| Compound | Space group | Theory | Remark | Transverse optical phonon frequency at the Γ point [cm-1] | observed |
|---|---|---|---|---|---|
| scheelite-type CaMoO4 | I41/a | RPBE | the highest polar mode's | 764 | - |
| rock salt rubidium bromide | Fm-3m | B3LYP | - | 75.3 | zone-centre TO phonon = 88 cm⁻¹ (infrared reflectivity oscillator fit) |
| Ca12Al14O33 | I-4 | PBE0 | the highest polar mode's | 933 | - |
| B1 sodium fluoride | - | PBEsol | - | 240 | zone-centre TO phonon = 249 cm⁻¹ (NaCl type, infrared absorption) |
| cubic gallium phosphide | - | PBEsol | - | 357 | zone-centre TO phonon = 366 cm⁻¹ (table mostly at 300 K) |
| scheelite-type barium molybdate | I4$_1$/a | HSE06+D3 | the highest polar mode's | 837 | - |
| zinc blende boron phosphide | - | HSEsol | - | 850 | zone-centre TO phonon = 24.6 THz |
| CaF2 | Fm-3m | vdW-DF-cx | - | 250 | zone-centre TO phonon = 258 cm⁻¹ (fluorite, far-IR reflectance) |
| wurtzite GaN | P63mc | B3LYP | the highest polar mode's | 539 | zone-centre TO phonon = 531 cm⁻¹ (hexagonal, A1, undoped, Raman scattering) |
| brucite Mg(OH)2 | P-3m1 | r2SCAN | the highest polar mode's | 3839 | - |
| 2H-tin disulfide | - | PBEsol | the highest polar mode's | 339 | - |
| rock salt calcium oxide | - | r2SCAN0 | - | 297 | zone-centre TO phonon = 300 cm⁻¹ (infrared) |
| rock salt niobium carbide | Fm-3m | BLYP | - | 473 | zone-centre TO phonon = 17 THz (zone-centre optical mode, TO and LO not distinguished) |